Calculated properties

Crystal  Case  Functional  Remark  Result
O_i in an amorphous-SiO₂ stack bounded by Ru(0001) electrodes, with 1.1 more O atoms per nm²  1.2 Å from the electrode's outer plane at interface 1, 10.5×10¹³ per cm²  DFT-r2SCAN  one site in one model  Bader electron transfer from the defect to the electrode -0.90; nearest-neighbor distance of the O atom, to Ru 1.98 Å; Bader charge of the O atom -0.92 e
Ni1 Si2  close-packed A-step edge (square microfacet) on the (111) face, fluorite structure, unreconstructed, terrace ending in a whole Si-Ni-Si layer, one layer high, from the vicinal (223) surface with terraces 15.4 Å wide, lowest-energy edge termination in PBEsol at midway chemical potentials, whose least coordinated atom is Si with 5 neighbours, stoichiometric, for the Si atom with 9 neighbours within 2.80 Å  DFT-PBEsol  -  outward displacement from the bulk position normal to the vicinal surface 0.04 Å; average relative bond-length change Δd/d_bulk -0.6 %